| compound | space group | theory | result |
|---|---|---|---|
| VSiO(PO4)2 | P4/ncc | r2SCAN+U | average Bader volume of V 7.5 Å3; average Bader volume of Si 2.7 Å3; average Bader volume of P 2.7 Å3; average Bader volume of O 15.5 Å3 |
| AlAu2Zr3 | Fd-3m, #227 | DFT (r2SCAN) | average Bader volume of Zr 18.6 Å3; average Bader volume of Au 26.4 Å3; average Bader volume of Al 9.0 Å3 |
| Ce(NH3)6(BH4)3 | P21212 | r2SCAN+rVV10 | average Bader volume of N 15.4 Å3; average Bader volume of H 6.4 Å3; average Bader volume of Ce 18.0 Å3; average Bader volume of B 3.7 Å3 |
| C18H14Te | C2/c, #15 | r2SCAN+rVV10 | average Bader volume of C 11.8 Å3; average Bader volume of H 6.4 Å3; average Bader volume of Te 36.6 Å3 |
| C6H9N3O2 | P212121 | r2SCAN+rVV10 | average Bader volume of C 7.9 Å3; average Bader volume of H 4.5 Å3; average Bader volume of O 17.2 Å3; average Bader volume of N 14.4 Å3 |
| Ti6RhZn5 | Immm | DFT (r2SCAN) | average Bader volume of Ti 11.5 Å3; average Bader volume of Rh 23.2 Å3; average Bader volume of Zn 18.1 Å3 |
| Zr3O | R-3c, #167 | DFT (r2SCAN) | average Bader volume of Zr 20.6 Å3; average Bader volume of O 10.2 Å3 |
| V2MnRu5 | I4/mmm | DFT (r2SCAN) | average Bader volume of V 9.4 Å3; average Bader volume of Mn 10.8 Å3; average Bader volume of Ru 15.6 Å3 |
| BaCrCl4 | C2/m | r2SCAN+U+rVV10 | average Bader volume of Ba 26.3 Å3; average Bader volume of Cr 15.2 Å3; average Bader volume of Cl 31.5 Å3 |
| potassium tricyanomethide | P-1, #2 | DFT (r2SCAN) | average Bader volume of K 20.5 Å3; average Bader volume of C 10.6 Å3; average Bader volume of N 23.2 Å3 |
| Cr3Se8 | R-3 | DFT (r2SCAN) | average Bader volume of Cr 10.9 Å3; average Bader volume of Se 24.7 Å3 |
| Mo3NiPtN | P213 | DFT (r2SCAN) | average Bader volume of Mo 12.7 Å3; average Bader volume of Ni 11.3 Å3; average Bader volume of Pt 18.1 Å3; average Bader volume of N 8.4 Å3 |
| Sr7Sb3O2 | I4/mmm, #139 | r2SCAN+rVV10 | average Bader volume of Sr 20.4 Å3; average Bader volume of Sb 55.9 Å3; average Bader volume of O 16.8 Å3 |
| CaY4Sb5 | Immm | r2SCAN+rVV10 | average Bader volume of Ca 14.5 Å3; average Bader volume of Y 17.0 Å3; average Bader volume of Sb 43.5 Å3 |
| orthorhombic thulium cobaltite | - | r2SCAN+U | average Bader volume of Tm 11.3 Å3; average Bader volume of Co 7.1 Å3; average Bader volume of O 10.4 Å3 |
| AgScCr2O7 | C2 | r2SCAN+U | average Bader volume of Ag 18.7 Å3; average Bader volume of Sc 8.6 Å3; average Bader volume of Cr 7.6 Å3; average Bader volume of O 15.1 Å3 |